DFT-LDA gives Al-doped rutile TiO2 with 2 Al replacing Ti and 1 O vacancy per 16 formula units (lowest arrangement found, (101) film strained 50% of the way to the lattice of RuO2, space group P1) (remark: not checked against measurements; the rutile cell can't hold a distortion that may lower it; for one orientation of the dopants) a strain energy relative to the stress-free cell of 2.3 meV per formula unit, a mean in-plane stress (positive if tensile) of -1.8 GPa, a strain imposed on the film's plane through the basal lattice constant (positive if tensile) of -1.17 % and a strain imposed on the film's plane through lattice constant c (positive if tensile) of 2.83 %.

DFT-LDA gives the perovskite compound LaAlO3 ((001) film at 0% biaxial strain, space group P-1) (remark: not checked against measurements; its symmetry isn't settled) a strain energy relative to the stress-free cell of 0.4 meV per formula unit and a mean in-plane stress (positive if tensile) of 0.3 GPa.

r²SCAN+rVV10 gives perovskite KTaO3 ((001) film at +2% biaxial strain, space group Amm2) (remark: not checked against measurements) a strain energy relative to the stress-free cell of 58.0 meV per formula unit and a mean in-plane stress (positive if tensile) of 6.1 GPa.

GGA-PBEsol predicts that TiO2 in its anatase form ((001) film at +1% biaxial strain, space group I41/amd) (remark: not checked against measurements) has a strain energy relative to the stress-free cell of 5.9 meV per formula unit and a mean in-plane stress (positive if tensile) of 2.9 GPa.